formula	symmetry	case	functional	remark	substitution energy [eV]
AsGa2In3Sb4	C2	substitutional Cd impurity at the Ga site (site 2 of 2), 1 in 6	optPBE-vdW	-	0.50
TeV2	P4/nmm	substitutional I impurity at the Te site, 1 in 8	rVV10	-	0.39
CaSnO3	R-3	Ba substituting for Ca, 1 in 6	HSE06	doubtful: two programs disagree under PBEsol	0.92
BrCl2Rb	R-3m	substitutional Te impurity at the Br site, 1 in 12	r2SCAN+rVV10	-	1.05
Ge3Hf5	P63/mcm	substitutional Sb impurity at the Ge site, 1 in 12	HSE06	-	0.68
ZrWN2	P-6m2	Hf substituting for Zr, 1 in 8	PET-OMat-S (machine-learned potential)	-	-0.16
alpha-tantalum	-	Co at a substitutional site, 1 in 32	r2SCAN	doubtful	0.23
AgBr3Rb2	Pnma	substitutional Pb impurity at the Ag site, 1 in 8	HSE06	doubtful: it includes the strain energy of another functional's geometry	1.25
AsGa4P2Sb	Pm	substitutional Si impurity at the As site, 1 in 4	r2SCAN	doubtful	1.21
SrPd3CuB	P6/mmm	Ag substituting for Pd, 1 in 18	HSE06	doubtful: it includes the strain energy of another functional's geometry	1.51
CuLaO3	Ama2	substitutional Zr impurity at the La site, 1 in 8	optB86b-vdW	doubtful: it includes the strain energy of another functional's geometry	-0.54
Mg2Cd4SSe5	Pm	Te substituting for Se (site 1 of 5), 1 in 10	PBEsol	-	0.65